First-principles data

Formula; Symmetry; Functional; DOS(E_F) [per eV per atom]
hexagonal La-Mg-Ag compound LaMg6Ag4; P-6m2; DFT (r2SCAN); 0.51
orthorhombic Ca-Au-Zn compound Ca2Au5Zn4; Immm; DFT (r2SCAN); 0.34
tetragonal Cu-In compound CuIn5; P4/mmm; DFT (r2SCAN); 0.41
La3ZnIn2; P4/mmm; DFT (r2SCAN); 0.70
cubic La-Pt-In compound LaPt4In; F-43m; DFT (r2SCAN); 0.47
Mg2InSn2; P4/mbm; DFT (r2SCAN); 0.34
orthorhombic tantalum tungsten boride TaWB2; Amm2; DFT (r2SCAN); 0.33
NiRh4Ge2; R-3m; DFT (r2SCAN); 0.47
hexagonal Mg-Ga-Al compound MgGa4Al; P-6m2; DFT (r2SCAN); 0.31
CsCl-type NdHg; -; DFT (r2SCAN); 1.10
tetragonal Hf2NiPdCu2Al2; P-4m2; DFT (r2SCAN); 0.37
monoclinic zirconium chromium nickel carbide Zr2Cr4Ni3C3; C2/c; DFT (r2SCAN); 0.59